Li2PtF6 in Fm-3m
functional: DFT (PBEsol)
electron effective mass m*: 1.32 m₀